DFT results

Within DFT (LDA), rhombohedral BiInCs2I6 (space group R3) (remark: doubtful) is found to have a hole effective mass m_h* harmonically averaged over directions of 0.041 m_e.

Within MVS, Sr2HFBr2 (space group P-4m2) is found to have a hole effective mass m_h* harmonically averaged over directions of 1.446 m_e.

monoclinic HgLi2SiSe3Te (space group Cm) was studied in DFT-PBEsol, where its hole effective mass m_h* harmonically averaged over directions equals 0.840 m_e.

orthorhombic ZrNa2Cs2Se4 (space group C222) was studied in GAM, where its hole effective mass m_h* harmonically averaged over directions equals 1.535 m_e.

triclinic ordered Ga0.5Al0.5BAs2 (space group P1) was studied in DFT (r2SCAN), where its hole effective mass m_h* harmonically averaged over directions equals 0.207 m_e and its total-energy difference E − E(ordered Amm2) equals 17.37 meV/atom.

Within DFT-PBEsol, triclinic CdZn5S2Se4 (space group P1) is found to have a hole effective mass m_h* harmonically averaged over directions of 0.252 m_e.

Within MGGAC, monoclinic C4Se6 (space group P21/c) is found to have a hole effective mass m_h* harmonically averaged over directions of 1.363 m_e.

Within DFT-PBEsol, BSiAsN4 (space group R3) is found to have a hole effective mass m_h* harmonically averaged over directions of 1.285 m_e.

Within DFT (r2SCAN), monoclinic TaLa2NaO6 (space group P21/c) (+0.8% biaxial strain in the (100) plane) (remark: doubtful) is found to have a hole effective mass m_h* harmonically averaged over directions of 3.185 m_e.

VInO4-V (+1% biaxial strain in the (100) plane) was studied in DFT (r2SCAN), where its hole effective mass m_h* harmonically averaged over directions equals 1.225 m_e, its energy difference ΔE with respect to the unstrained lattice equals 1.554 meV/atom and its average of the two in-plane principal stresses (tension taken as positive) equals 2.516 GPa.

Within DFT (r2SCAN), HfPtO4 (space group I41md) is found to have a hole effective mass m_h* harmonically averaged over directions of 1.603 m_e.

Within DFT (r2SCAN), orthorhombic AlYGeO5 (space group Pbam) (+1.5% biaxial strain in the (010) plane) (remark: doubtful) is found to have a hole effective mass m_h* harmonically averaged over directions of 3.559 m_e.

zinc-blende CdS (space group F-43m) (+1.5% shear strain between [110] and [001]) was studied in DFT (LDA), where its hole effective mass m_h* harmonically averaged over directions equals 0.262 m_e, its energy difference ΔE with respect to the unstrained lattice equals 0.453 meV/atom and its tangential stress equals 0.404 GPa. In experiments on unstrained CdS (wurtzite, zincblende), the hole mass is 0.8 m_e (300 K).

orthorhombic PbHg3S2Se2 (space group Cmm2) was studied in DFT-PBEsol (remark: doubtful), where its hole effective mass m_h* harmonically averaged over directions equals 1.259 m_e.

rhombohedral CuCN (space group R3m) was studied in TASK, where its hole effective mass m_h* harmonically averaged over directions equals 2.412 m_e.

Within DFT (r2SCAN), monoclinic Ca6STeSe4 (space group C2/m) is found to have a hole effective mass m_h* harmonically averaged over directions of 0.468 m_e.

Within DFT-PBEsol, trigonal ZnHgCd4Te6 (space group P3m1) (+1% uniaxial strain along [0001]) (remark: doubtful: the gap is so narrow that the bands may be inverted) is found to have a hole effective mass m_h* harmonically averaged over directions of 0.081 m_e.

Within DFT (r2SCAN), rhombohedral SnZnO3 (space group R32) is found to have a hole effective mass m_h* harmonically averaged over directions of 1.654 m_e.

monoclinic C13H10N4O5 (space group C2) (+3% biaxial strain in the (010) plane, other dimensions held) was studied in r²SCAN+D3(BJ) (remark: doubtful), where its hole effective mass m_h* harmonically averaged over directions equals 5.369 m_e.

Within DFT (LDA), 6H-SiC (+1.8% shear strain between [11-20] and [1-100]) is found to have a hole effective mass m_h* harmonically averaged over directions of 0.732 m_e. Experiment gives SiC (6H, P63mc) a hole mass of 1 m_e (p-type, Hall measurements).

Within BEEF-vdW, HP1-SiS2 (space group P21/c) (-3.6% uniaxial strain along [001], other dimensions held) is found to have a hole effective mass m_h* harmonically averaged over directions of 1.522 m_e, an energy difference ΔE with respect to the unstrained lattice of 6.972 meV/atom and a uniaxial tensile stress (negative in compression) of -2.428 GPa.

Within r²SCAN+D3(BJ), tetragonal CTe2 (space group P42/mnm) is found to have a hole effective mass m_h* harmonically averaged over directions of 0.522 m_e.

orthorhombic C8O4Te2 (space group Pnnm) was studied in rVV10, where its hole effective mass m_h* harmonically averaged over directions equals 0.595 m_e, its modulus of rigidity (Hill average) equals 9.00 GPa, its aggregate Young's modulus Y (VRH) equals 22.62 GPa and its VRH Poisson's ratio equals 0.257.

Within rMGGAC, cubic Hg3BeS4 (space group P-43m) (at 1 GPa) is found to have a hole effective mass m_h* harmonically averaged over directions of 0.936 m_e and a median energy of optical excitations of 6.132 eV.

Within r²SCAN+D3(BJ), monoclinic ordered ZrS0.8Se1.2 (space group C2/m) is found to have a hole effective mass m_h* harmonically averaged over directions of 0.417 m_e.

orthorhombic LiSb3O4Br2 (space group Amm2) (-2% biaxial strain in the (100) plane) was studied in r²SCAN+D4+SOC, where its hole effective mass m_h* harmonically averaged over directions equals 0.726 m_e, its energy difference ΔE with respect to the unstrained lattice equals 6.487 meV/atom and its average of the two in-plane principal stresses (tension taken as positive) equals -3.147 GPa.

Within r²SCAN+D3(BJ), cubic BiAgCs2Br6 (at 4.5 GPa) is found to have a hole effective mass m_h* harmonically averaged over directions of 0.299 m_e.

monoclinic C2H4N2Se2 (space group P21/c) (at 0.5 GPa) was studied in r²SCAN+D3(BJ) (remark: doubtful), where its hole effective mass m_h* harmonically averaged over directions equals 1.866 m_e.

Within rSCAN, wurtzite CdTe is found to have a hole effective mass m_h* harmonically averaged over directions of 0.242 m_e. In experiments on CdTe (zincblende, F-43m), the hole mass is 0.66 m_e (77 K).

Within r²SCAN+SOC, monoclinic C4H7BrINTe2 (space group Cc) (+2% uniaxial strain along [001], other dimensions held) (remark: doubtful: a control may not isolate what it is meant to, or may not be quite as described) is found to have a hole effective mass m_h* harmonically averaged over directions of 2.518 m_e.

Within PBEsol+D3, Rb2MgCdF6 (space group Fm-3m) (+2% biaxial strain in the (001) plane) (remark: doubtful) is found to have a hole effective mass m_h* harmonically averaged over directions of 3.247 m_e.

hexagonal ZrBi2CaO6 (space group P-6m2) was studied in DFT (r2SCAN), where its hole effective mass m_h* harmonically averaged over directions equals 1.421 m_e.